Calculations on ordered Hf₀.₄Zr₀.₆N (R3̄m, rhombohedral) ((0001)-plane biaxial strain: +3%) with PBE yield a lattice constant a of 3.330 Å, a lattice parameter c of 38.67 Å, a density ρ of 9.400 g/cm³, an average nearest-neighbor distance of 2.301 Å, a distance from zirconium to the closest atom in its first coordination shell of 2.318 Å and a longest Zr–neighbour distance in the first coordination sphere of 2.347 Å.